First-principles data

Q: What does HSE06 give for a (010) film of Hf2S3 (~11 Å thick, outermost S replaced by Te)?
A: The density of electronic states g(E) within roughly 0.2 eV on either side of the Fermi level is 0.274 states/eV per atom.

Q: What does PET-OMAD-S (machine-learned potential) give for the neutral nitrogen vacancy (V_N) in CHf6N2 (space group P-31m, trigonal) (27-atom simulation cell, with respect to the elemental phases)?
A: The formation enthalpy is 4.53 eV.

Task: estimate the r2SCAN result for the (11-20) surface of Ti4TaRu3Cu2 (space group R3m) (4.3 Å film).
Answer: vacuum work function 4.16 eV

Task: estimate the PBEsol result for a neutral Cu vacancy in Pd2CuSn (space group P4/mmm) (32-atom cell, from the pure elements).
Answer: formation enthalpy 0.45 eV

Q: What does r2SCAN give for the (101) facet of La4Sc (space group I4/mmm, tetragonal) (d_slab = 10.7 Å)?
A: The surface energy σ is 0.93 J/m2.

Q: What does HSE06 give for neutral antisite gallium on the germanium sublattice (Ga_Ge) in GaGe2Sb (space group I-42d, tetragonal) (32-atom simulation cell, with respect to the elemental phases) (remark: doubtful: it includes the strain energy of another functional's geometry)?
A: The formation enthalpy is 0.19 eV.

Q: What does optPBE-vdW give for Nb4NiPdS8 (space group P-1, triclinic)?
A: The calculated band gap is 0.00 eV.

Task: estimate the PBEsol result for the (110) surface of LiZrRhSn (space group F-43m) (9.0 Å film).
Answer: calculated band gap 0.00 eV

Q: What does HSE06+D3(BJ) give for a sheet of GaAl2Te3 (space group C2/m) (2 layers)?
A: The ionization potential is 5.38 eV.

Q: What does r2SCAN give for a phosphorus-on-carbon substitution (P_C) (site 2 of 2) in C3Hf5Sn2 (space group C2/m, monoclinic) (1 out of 9) (remark: doubtful)?
A: The substitution energy is 0.71 eV.

Task: estimate the HSE03+SOC result for the (010) facet of CsLiPbSe2 (space group C2/m, monoclinic) (d_slab = 9.0 Å).
Answer: calculated minimum direct band gap 2.223 eV

Q: What does r2SCAN give for the (110) facet of CHfN2Zr2 (space group I4/mmm, tetragonal) (d_slab = 4.6 Å)?
A: The density of electronic states g(E) within roughly 0.2 eV on either side of the Fermi level is 0.442 states/eV per atom.